First-principles data

Crystal; Space group; Case; Method; Remark; Result
H/WSi2(112) (tetragonal, Si termination, O precoverage 12.1 nm⁻²); -; supercell area of 1.24 nm²; rev-vdW-DF2; "the surface itself rearranges; the layer rearranges into a higher form than its reference, and a lower one may exist; may include a further rebuilding of the surface"; shortest adsorbate-to-substrate H–W bond distance 1.78 Å
α-cristobalite SiO2(101) surface with 4.9 single silanol groups per nm²; -; "band of the Si-O stretch of OH bonded to Si (mixed with the bend of OH bonded to Si; motion of the slab's own bonds; the lower in wavenumber of 2 such; 2 modes per cell) at the reacting site before the step O-SiMe3* + SiH2Cl2 → O-SiH2Cl* + SiMe3Cl (earlier: SiMe3(NMe2) binds at O-H and loses NMe2 as HNMe2), 1.6 nm² surface cell"; rev-vdW-DF2; -; ⟨d⟩ of the stretching bonds 1.645 Å
S diffusion along the Σ3(112)[1-10] symmetric tilt GB in fcc Ir; -; -; r²SCAN; this method missed its lab check; "Q ∥ [1-10] (incl. any defect formation) 1.22 eV; Q ∥ [11-1] (incl. any defect formation) 2.36 eV; activation energy difference relative to bulk diffusion, along the easiest direction -1.49 eV; effective boundary activation energy with segregation, Q_gb + E_seg, minus the bulk activation energy (lowest-Q direction) -2.66 eV"
(001)-oriented polar orthorhombic Hf0.5Zr0.5O2 (space group Pca2_1) between short-circuited oxygen-terminated RuO2(100) electrodes; -; 8 cation planes thick, ordered alloy, rutile RuO2 strained to fit the film, abrupt single-domain model, polarization counted from cubic fluorite, with 1/2 H added for each outermost cation at its top interface, polarized toward the top interface; LDA on r²SCAN+rVV10 geometries; "not checked against measurements; an electrode reconstructed; sensitive to spin; sensitive to spin in the reference capacitor; the reference film became distorted at an interface"; top-interface n-type SBH change from its stoichiometric value 0.12 eV
TiSi2; Fddd; unsupported 1.24-nm-thick nanosheet with (010) faces, made, cell setting a shortest and c longest, 18 layers thick, Si termination top and bottom with the cut 0.72 Å above the next Ti layer, ordered adsorbed Cl at 4.9 nm⁻² on the top side only, 300 K, current flowing along [100], decomposed by projecting onto atomic spheres; r²SCAN; -; "layer-resolved ballistic conductance fraction (layer 12 from the top, Si plane) 1.7 %; layer-resolved ballistic conductance fraction (layer 13 from the top, Si plane) 1.5 %; layer-resolved ballistic conductance fraction (layer 14 from the top, Ti plane) 13.9 %; layer-resolved ballistic conductance fraction (layer 15 from the top, Si plane) 1.5 %; layer-resolved ballistic conductance fraction (layer 16 from the top, Si plane) 1.8 %; layer-resolved ballistic conductance fraction (layer 17 from the top, Ti plane) 19.3 %"
gas-phase reaction SiCl4 + CH3CH2OH → SiCl3OCH2CH3 + HCl; -; -; ωB97M-V//ωB97X-D3(BJ); -; "Eckart tunneling coefficient of the highest-lying transition state at 100 °C 1.1; Eckart tunneling coefficient of the highest-lying transition state at 200 °C 1; Eckart tunneling coefficient of the highest-lying transition state at 300 °C 1; Eckart tunneling coefficient of the highest-lying transition state at 400 °C 1"
monoclinic Ga2O3; -; defect pair of an oxygen monovacancy and substitutional beryllium on the gallium site, Ga site with 4 O neighbours at a mean 1.84 Å and O site with 3 Ga neighbours at a mean 1.91 Å, magnetic moment 1 μ_B at q = 0 and 0 μ_B at q = -1, metastable configuration at q = -1; r²SCAN + one-dimensional multiphonon theory with HSE06 coupling; "one charge is never the lowest (negative U); from an extrapolated curve; such values missed their lab check badly, and real capture can be far faster"; direct multiphonon electron capture cross-section at 300 K, charge state 0 1.3e-18 cm²
m-HfO2; -; defect pair of substitutional zirconium on the hafnium site and substitutional tungsten on the hafnium site, charge 0, spin 1, about C1 symmetry, nucleus: Zr with 7 O at 2.04 to 2.27 Å, part of the defect, 3.91 Å from the atom with the most spin; HSE; not checked against measurements; "quadrupolar coupling constant of ⁹¹Zr -26.6 MHz; η_Q 0.11"
adsorbed Al(C2H5)2Br on the Al-terminated ZrAl3(110) slab in the D0₂₃ structure; -; -; rev-vdW-DF2; some starts fell apart, so it may be short-lived; intramolecular C–C bond length of the adsorbed species 1.53 Å
non-crystalline Ga-Zn oxide of metal composition Ga:Zn = 2:1; -; "Ga atom (bonded to 4 O; 2.91 Å from the defect) at interstitial H (charge -1; as H on metal; nearest metals Ga at 1.6 Å, Zn at 1.8 Å, Ga at 2.9 Å, Ga at 3.2 Å and Zn at 3.2 Å)"; HSE06 on r²SCAN geometries; "such values missed their lab check; a learned potential made the glass; usually not the lowest form at this charge"; ⁷¹Ga NMR quadrupolar coupling parameter C_Q -15.6 MHz
a-InGaZnO4 (cooling rate 270 K/ps); -; O atom (neighbours Zn at 1.92 Å (which has 4 O), In at 2.08 Å (6 O), In at 2.09 Å (5 O)), quench 5, defect-free, rearranged to lower energy, 1 eV broadening, energies calibrated to expt. ZnO peak; r²SCAN with half a core hole; "such values missed their lab check; a learned potential made the glass"; "O K-edge onset energy (σ = 0.25 Mb) 531.31 eV; centroid energy of the O K-edge absorption spectrum between 528 and 548 eV 538.19 eV; 1st peak energy in O K-XANES (of 2 peaks) 534.3 eV; O K-edge absorption peak energy (2nd of 2 peaks) 536.2 eV"
a regular Zn atom (as a self-trapping site) near the interface of amorphous Al2O3 on amorphous InGaZn4O7; -; 0.4 Å into the amorphous InGaZn4O7 from interface 2, at a site bonded to 4 O, Fermi level at the VBM of amorphous InGaZn4O7; HISS; "one site in one model; not checked against measurements"; formation energy of the 0 charge state from the as-built neutral site 0.00 eV